Calculated properties

(-111)-oriented β-ZrF4 surface, ligand transfer F* + BCl3 → Cl* + BFCl2, which hands Cl to a top Zr atom (originally bonded to 6 F), lateral cell area of 1.80 nm² by ωB97M-V//r2SCAN+rVV10 (remark: not checked against measurements) → adsorption energy of the reactant in the initial state, negative when bound -0.54 eV, ΔE (separated reactants → separated products) -0.32 eV, reaction energy from the separated reactants to the adsorbed products, before desorption -0.76 eV, product desorption energy 0.44 eV
hydroxyl-covered α-Al2O3(0001) surface bearing 15.3 bridging OH groups nm⁻², reaction O-H* + Hf(MeCp)2Me(OMe) → O-Hf(MeCp)2(OMe)* + CH4 (first ligand exchange), 1.37 nm² slab cell by r2SCAN+rVV10 (remark: not checked against measurements) → ΔE_ads before reaction (negative if bound) -0.98 eV, energy of the separated products relative to the separated reactants -1.21 eV, best-site reaction energy including product desorption, from separated reactants to separated products (best of the sites found) -1.95 eV, reaction energy from separated reactants to adsorbed products, before desorption -1.45 eV, desorption energy of the gaseous product 0.24 eV
monolayer MoSe2, etch step Cl2(g) → Cl (held as an anion, near the surface but with no covalent bond to it) + Cl (on 1 Se) (Cl2 breaking its Cl-Cl bond), 1.51 nm² cell by HSE06-D3(BJ)//r2SCAN+rVV10 (remark: not checked against measurements) → adsorption energy of the reactant in the initial state, negative when bound -0.34 eV, reaction energy referenced to the separated reactants 0.57 eV
bare Mo(110) surface, reaction BCl3 → BCl2* + Cl* (dissociative adsorption), 1.12 nm² slab cell by r2SCAN+rVV10 (remark: not checked against measurements) → ΔE_ads before reaction (negative if bound) -2.37 eV, energy of reaction, from isolated reactants to product -3.36 eV, reaction energy for the lowest-energy site found, from separated reactants to product -3.53 eV